Calculations on MnGe (space group P213) (+2% biaxial strain in the (111) plane, other dimensions held) with HSE yield a total magnetic moment per atom of 1.5 μ_B/atom. Measurements on unstrained MnGe (B20, P213) find a saturation moment per atom of 0.95 μB (in a saturating field, 5 K, approximate; field-induced technical saturation above about 13 T, helimagnet, magnetization curves).

With GGA-PBEsol, we obtain for LiAg₃Cd₂Ge₂S₄Se₄ (space group C2, #5) a mean atomic volume of 24 A^3/atom.